First-principles data

* Tl-doped 3C-SiC (F-43m, 7.6×10²⁰ cm⁻³, 1.56% of C sites substituted), periodic neutral impurities, r2SCAN lattice of the undoped host, spin-orbit coupling neglected: DFT-r2SCAN (remark: not checked against measurements; its carriers are neither clearly free nor bound) computed centre of gravity of the lowest minority-spin impurity band in the gap above the valence-band edge 1.47 eV, computed minimum energy of the lowest spin-minority impurity band in the band gap, measured from the valence band maximum 1.33 eV, computed upper edge of the lowest minority-spin in-gap impurity band above the VBM 1.71 eV, filling fraction of the lowest-lying minority-spin impurity band within the gap 100 %, percentage of the lowest minority-spin impurity band in the gap residing on Tl 29 %, fraction of the lowest minority-spin in-gap impurity band localized on the neighbors of Tl 25 %